Computed values

DD-PBE0 on HSE06 geometries run on wurtzite AlN (space group P63mc), Ca on Al's site next to Mg on Al's site, charge 0, spin 1, about Cs symmetry, nucleus: N with 4 Al at 1.86 to 1.90 Å, 2.79 Å from the atom with the most spin, mean of 2 alike (remark: the ground state is unsure; the sign means little, as η is near 1) finished: ¹⁴N NQCC = -0.18 MHz